Computed values

vitreous GeS2, reaction Ge-S + HBr → Ge-Br + H-S of one molecule with one Ge-S bond, at one 2.21 Å bond picked as typical, with the attacked Ge bonded to 4 S, and the leaving S to 2 Ge at an angle of 98° to the bond / r2SCAN on r2SCAN+rVV10 geometries (remark: not checked against measurements; a learned potential made the glass) / insertion energy of the intact molecule from the gas phase to a site beside the bond in the empty glass: 0.72 eV